At the DFT (r2SCAN) level, Hf3Mo9N16 (space group P2/m) shows a formation energy from the elements of -0.9 eV/atom.
According to hybrid DFT (HSE06), IrF3 (space group R-3c) has a computed E_gap of 3.3 eV.
At the r2SCAN+U level, V2SiO4 (space group Fd-3m) shows a bulk modulus B_0 of 204 GPa.
At the DFT (r2SCAN) level, the (0 1 0) face of Ir5Ge3 (space group Pbam) shows a surface energy of 1.6 J/m^2.
According to r2SCAN+rVV10, Al3SbTe3 (space group P21) has a magnetic moment per atom of 0.0 μB per atom.
At the r2SCANh level, PdSiSe (space group Pca21) shows a formation energy from the elements of -0.5 eV/atom.
At the r2SCAN+rVV10 level, Bi3Mn2SbSeS7 (space group Cm) shows a shear elastic modulus of 18 GPa and a modulus of elasticity of 46 GPa.
According to r2SCAN+rVV10, Ba2SrLa5Ir2Ga10 (space group R-3m) has a magnetic moment per atom of 0.0 μB per atom.
According to DFT (r2SCAN), NaCu5S3 (space group P6322) has a bulk modulus B_0 of 51 GPa.
According to DFT (r2SCAN), the (1 0 0) face of TiSb (space group P213) has a workfunction of 4.2 eV.
According to DFT (r2SCAN), Li3LaAs2 (space group Pmn21) has a bulk modulus B_0 of 45 GPa.
According to hybrid DFT (HSE06), ZnGe2F6 (space group Pmn21) has a computed minimum direct band gap of 5.86 eV and a computed energy gap including spin-orbit interaction of 5.78 eV.
According to hybrid DFT (HSE06), Pb3Zr2TiO12 (space group P2/c) has a computed E_gap of 3.3 eV.
At the r2SCAN+rVV10 level, BaLa6ThAs7O (space group P4/mmm) shows a calculated density of 6.40 g/cc, a decomposition energy ΔE_d (compound minus competing phases) of 121 meV/atom, an atomisation energy per atom of 5.51 eV/atom and a density of states at the Fermi level of 0.19 per eV per atom.
At the hybrid DFT (HSE06) level, Ti2GeO6 (space group P42/mnm) shows a computed minimum direct band gap of 3.02 eV, a calculated density of 4.89 g/cc and a decomposition energy ΔE_d (compound minus competing phases) of 45 meV/atom.
At the r2SCAN+rVV10 level, the (0001) face of Al2Si9C9O4 (space group P3m1) shows an IE (semilocal DFT) of 6.11 eV and an electron affinity (semilocal DFT) of 5.24 eV.